Computed values

PdSeO3 [C2/m], sheet, 3 layers; rVV10; E_vac − E_CBM 4.56 eV
YTlSeTe [P-6m2], (11-20) surface, 8.4 Å film; DFT-r2SCAN; E_vac − E_CBM 2.94 eV
TiGeO4 [C2/m], (110) surface, 10.5 Å film; HISS; E_vac − E_CBM 4.13 eV
IrSb2 [P21/c], (010) surface, 6.6 Å film; DFT-r2SCAN; E_vac − E_CBM 4.48 eV